First-principles data

The (111) surface of Tl3Th (Pm-3m) (8.2 Å slab) was studied in r²SCAN+SOC (remark: doubtful: it includes the strain energy of another functional's geometry), where its surface energy γ equals 0.8 J/m².